Compound & System & Functional & Remark & Hafnium–hydrogen bond length [Å] & Shortest Hf-C bond distance [Å] & Hf-C bond length (max) [Å] & Smallest r(Hf–Ru) to a substrate atom [Å] & Longest Hf–Ru bond length to the surface [Å] & Height z (z = 0 at the top heavy atom of the adsorbate-free surface) [Å] \\
\hline
bare Ru(0001) & Hf atom (bonded to H and 8 C, and to 4 Ru of the surface) of intact adsorbed HfCp2Me2, coverage 0.99 per nm² & r2SCAN+rVV10 & partly dissociated, with a bond stretched by over 18% & 2.17 & 2.43 & 2.76 & 2.60 & 3.35 & 2.3 \\